Compound & Space group & System & Functional & Remark & Result \\
\hline
4H-SiC & - & point defect Ta_C, 4H crystal with 1E20 cm-3 defects of charge +3, Ta shifted off the k-type C site as in a vacancy-interstitial complex, carrier-phonon scattering omitted, orientation-averaged & r2SCAN + T-matrix and Boltzmann transport & this method missed its lab check on dopants that give free carriers; the defect's scattering is probably a little low & lattice thermal conductivity (LTC) at T = 200 K 135 W m-1 K-1; lattice thermal conductivity (LTC) at T = 400 K 75.6 W m-1 K-1; lattice thermal conductivity (LTC) at T = 600 K 57.6 W m-1 K-1 \\
diamond-cubic Ge & Fd-3m & Si_Ge–B_Ge, at the measured lattice, charge -1, C3v symmetry, local vibrational mode: the 4th highest of 4 & r2SCAN & - & harmonic frequency 324 cm-1; harmonic frequency with the defect's ²⁸Si replaced by ³⁰Si 318 cm-1; harmonic vibrational frequency with the defect's ¹¹B replaced by ¹⁰B 326 cm-1 \\
Si(001)-(2×1):H surface (termination intact outside the sites involved) & - & band of the umbrella of CH3 bonded to Si (one mode per cell) at the reacting site after the step SiH3CH3(g) → SiH3* + CH3* (at the two atoms of one dimer (bare Si and bare Ge)), supercell cross-section 2.4 nm² & r2SCAN+rVV10 & the product may have lower forms & harmonic vibrational frequency 1251 cm-1; harmonic band position after H → D exchange 977 cm-1 \\
non-crystalline In-Ga oxide of metal composition In:Ga = 1:5 & - & In atom (bonded to 6 O; 3.68 Å from the defect) at an O vacancy holding one H (charge +1; as H on metal; the missing O was bonded to 3 Ga; nearest metals Ga at 1.7 Å, Ga at 2.1 Å, Ga at 2.2 Å, Ga at 3.4 Å and Ga at 3.6 Å) & r2SCAN & not checked against measurements; a learned potential made the glass; the structure isn't a minimum in HSE06; without the cell's charged background, about 0.2 eV higher per unit of positive charge; with the core hole its sign may differ & initial-state contribution to the In 1s binding energy shift from the average over In atoms in the defect-free film -0.05 eV; In 1s binding energy shift in the initial-state approximation, relative to the same atom without the defect 0.32 eV \\